DFT results

Al3 As3 Ga2 In1 P3 in Cm / DFT-r2SCAN (remark: doubtful: it includes the strain energy of another functional's geometry) / mixing energy relative to AlGaPAs and AlInPAs in the R3m structure: -2.675 meV atom⁻¹
As3 Ga2 In4 P3 in Cm / MACE-MPA-0 (machine-learned potential) / formation energy from the elements: -0.27 eV per atom
defect chalcopyrite CdGa2Te4 in I-4 / DFT-PBEsol / calculated largest spacing between adjacent energy levels near the Fermi level: 0.964 eV / calculated E_gap (HOMO-LUMO): 0.964 eV
C1 Ge3(11-20) in P-6m2, d_slab = 9.1 Å / DFT-PBE (remark: doubtful) / density of electronic states g(E) within roughly 0.2 eV on either side of the Fermi level: 0.117 states/eV per atom
scheelite-type LuVO4 in I41/a, (001) surface, 11.0 Å film / DFT-PBE / ionisation energy: 7.35 eV
Ge4 Si4 Ta3 W1 in Cm / DFT-PBEsol / volume per atom: 14.9 Å3/atom
Li(110) in Fm-3m, d_slab = 7.6 Å / MACE-MPA-0 (machine-learned potential) / γ_surf: 0.49 J/m²
C1 Ge1 Si2(010) in Cm, d_slab = 8.6 Å / PET-OMAD-S (machine-learned potential) / γ_surf: 1.15 J/m²
In2Ga2Sb3P in R3m / SevenNet-l3i5 (machine-learned potential) / Debye temperature from elastic wave velocities: 198.7 K
ZrCl (zirconium chloride), S at the Cl position in a sheet, doped with 5.56% sulfur / DFT-PBEsol / out-of-plane distance between the outermost atoms: 5.825 Å / average distance from the impurity site to the 3 nearest atoms: 2.517 Å / relative change in area per atom: 0.622 %
CdI2-type HfSe2, two-dimensional (2D) nanosheet, 1-layer / PBE+D3(BJ) / ⟨d_NN⟩: 2.672 Å / out-of-plane distance between the outermost atoms: 3.161 Å / unit cell dimension a: 3.732 Å
MoSnS4 (molybdenum tin sulfide) in P-6m2, Sb at the Sn position, sublattice concentration 1/4 / SevenNet-l3i5+D3(BJ) (machine-learned potential) / substitution energy E_sub: 0.91 eV
MoW2O9 (molybdenum tungsten oxide) in P-3m1 / HSE06@PBE (remark: doubtful: the step to a band edge, which was taken from another method's bands, may not hold here) / calculated E_gap: 1.90 eV
FeSi-type PtGa(110), d_slab = 10.4 Å / DFT-PBEsol / density of electronic states g(E) within roughly 0.2 eV on either side of the Fermi level: 0.369 states/eV per atom
Hg1 Mg2 Se1 Te2 in I-4m2, Au at the Hg position, sublattice concentration 1/5 / DFT-PBEsol / calculated largest spacing between adjacent energy levels near the Fermi level: 0.598 eV / calculated E_gap (HOMO-LUMO): 0.000 eV
Cd2HgZn2S5 (cadmium mercury zinc sulfide) in R3m, (11-20) slab, d_slab = 6.0 Å / DFT (LDA) (remark: doubtful: it includes the strain energy of another functional's geometry) / γ_surf: 0.49 J/m²
Al3 Ga1 In2 S2 Se4, two-dimensional (2D) nanosheet / DFT-r2SCAN / ⟨d_NN⟩: 2.418 Å / out-of-plane distance between the outermost atoms: 5.239 Å / unit cell dimension a: 3.788 Å / unit-cell parameter b: 19.71 Å / average nearest-neighbor distance around Ga (CN = 4): 2.464 Å / average nearest-neighbor distance around Al (CN = 4): 2.448 Å
LiCo3Fe3Si4 in R3m / DFT-PBE / formation energy from the elements: -0.40 eV per atom
intermetallic PtNi2Al3(100) in Cmmm, d_slab = 8.3 Å / LDA (VWN) (remark: doubtful: it includes the strain energy of another functional's geometry) / γ_surf: 1.66 J/m²
TiMoPd2Si4 (titanium molybdenum palladium silicide) in P4/mmm / DFT-PBEsol / unit cell dimension a: 4.127 Å / unit-cell edge length c: 6.481 Å
HfTaAlC (hafnium tantalum aluminum carbide) in P-3m1, neutral C vacancy defect (next to 6 Ta), supercell of 32 atoms / DFT-PBE / density of electronic states g(E) within roughly 0.4 eV on either side of the Fermi level: 0.452 states/eV per atom
Al2 As1 P1 in P1 / DFT-r2SCAN / m_h* (harmonic average over directions): 0.314 m_e
half-Heusler ScAuSn in F-43m, Sb substituting for Sn, 1 in 8 / DFT-PBEsol / substitution energy E_sub: 0.41 eV
CoNiSi2 (cobalt nickel silicide) in Pmm2, (110) slab, d_slab = 6.5 Å / DFT-PBEsol / magnetization M: 0.01 Bohr magnetons per atom